Computed values

[TASK] Ni2BaGe(11-20) surface (R-3m, no. 166), 8.2 Å film: work function φ = 2.38 eV
[r²SCAN] MgTi4N5 (Immm), (010) surface, 6.3 Å film: work function φ = 2.78 eV
[r²SCAN] BiZr(001) surface (P4/nmm, no. 129), 6.3 Å film: work function φ = 4.50 eV
[HSE] Al3NiRh2Zr2Hf(010) surface (Amm2, no. 38), 6.1 Å film: work function φ = 3.56 eV
[GGA-PBEsol] NbZrHfS6, free-standing 2D crystal: work function φ = 5.50 eV
[r²SCAN] Hf2NiSi2 (C2/m), (010) surface, 7.7 Å film: work function φ = 4.32 eV
[r²SCAN] InCuCoSc(110) surface (F-43m, no. 216), 8.8 Å film (remark: doubtful): work function φ = 4.01 eV
[HSE] RhCoCuAl3 (Amm2), (010) surface, 6.2 Å film (remark: doubtful): work function φ = 4.82 eV